DFT results

Within optB86b-vdW, Bi2P2S3 (R-3m) is found to have a net magnetic moment μ of 0.00 μB/atom.

Li2SrNb2O7 (Cmcm) was studied in DFT-r2SCAN, where its net magnetic moment μ equals 0.00 μB/atom.